Computed values

amorphous indium tin zinc oxide (In:Sn:Zn = 1:1:1 in atomic ratio) with interstitial hydrogen, mean value over the sites | DFT-r2SCAN (remark: a learned potential made the glass; not checked against measurements; some of its traps are shallow in r2SCAN, and may ionise in a larger cell) | energy as a hydroxyl beside two trapped electrons less that as a hydride (charge -1) -0.48 eV